1. ScAlBC (space group #164): DFT (r2SCAN) bulk modulus 176 GPa
2. Mn$_{7}$SiO$_{16}$ (space group #13): r²SCAN+U bulk modulus 240 GPa
3. Mg3TeO6 (space group R3): DFT (r2SCAN) bulk modulus 151 GPa
4. Sr2Cu3O4Cl2 (space group I4/mmm): DFT (r2SCAN) bulk modulus 64 GPa